First-principles data

ZrNbAs in I4/mmm | r²SCAN | lowest q = 0 optical phonon frequency ν_opt (minus sign if imaginary) 110.5 cm-1
Ru4Al3Sn in Pmmm | SCAN+rVV10 | ΔHf -0.6 eV atom⁻¹
Sr2CoRuFe2Si4 in C222 | r²SCAN | lowest q = 0 optical phonon frequency ν_opt (minus sign if imaginary) 123.0 cm-1
YFe2GeSi in I4mm, -0.75% biaxial strain in the (001) plane | GGA-PBEsol | lowest q = 0 optical phonon frequency ν_opt (minus sign if imaginary) 148.5 cm-1